1. α-cristobalite SiO2(101) with 4.9 NH2 per nm², C atom (in CHO; bonded to H and O, and to N of the surface) of reacted CO (turned into CH2NO (with NH2 from the slab, on Si)), coverage 0.61 per nm²: r2SCAN ΔSCF on r2SCAN+rVV10 geometries (remark: its lab check passed, but had no case like this; one of several forms of this termination; the surface is metastable, as it has a lower form; other products may be lower; less sure, as electrons probably drifted into a level that the hole pulls down) C 1s BE (vs. E_vac of the adsorbate-free surface, one-point calibration to experiment) 292.37 eV
2. Ir(111) slab with a p(2×2) array of O adatoms in threefold fcc positions (¼ monolayer), C atom (in C3H9AlN; bonded to 3 H and N; one of 3 alike) of reacted AlH3(NMe3) (split into C3H11AlN (on Ir and O) and H (on Ir)), adsorbate coverage of 0.98 per nm²: r2SCAN ΔSCF on r2SCAN+rVV10 geometries (remark: its lab check passed, but had no case like this; other products may be lower; the hole is probably overscreened in this small cell) E_B(C 1s) (E_F = 0, calibrated to one experimental line) 286.95 eV